Calculated properties

| crystal | symmetry | method | hole mass (harmonic mean over directions) [m_e] |
|---|---|---|---|
| ordered AlSe0.5S0.5 | R3m | LDA | 0.465 |